r2SCAN+U shifted to the HSE06 gap predicts that Mn4CsO8 (C2/m) has a principal refractive index at 589 nm (axis nearly normal to the ab plane) of 1.84, a refractive index for 589 nm light polarised at an angle of 5° to the a-axis of 2.32 and a refractive index along the b axis at 589 nm of 2.38.

r2SCAN+U+rVV10 shifted to the HSE06 gap predicts that MnH2Br6 (C2/c) has a refractive index along the b axis at 589 nm of 1.74, a n at 589 nm along the indicatrix axis 41° from the crystallographic c axis of 2.13 and a refractive index for 589 nm light polarised at an angle of 47° to the a-axis of 1.97.

r2SCAN shifted to the HSE06 gap gives Rb2SiH2F4 (C2/m) a n at 589 nm along the indicatrix axis 21° from the crystallographic c axis of 1.47, a refractive index along the b axis at 589 nm of 1.48 and a refractive index for 589 nm light polarised at an angle of 18° to the a-axis of 1.50.

r2SCAN shifted to the HSE06 gap+SOC predicts that AlBiCaO4 (Cmcm) has a RI at 589 nm (along a) of 2.18, a refractive index along the b axis at 589 nm of 2.26 and a refractive index n in the crystallographic c direction at λ = 589 nm of 2.30.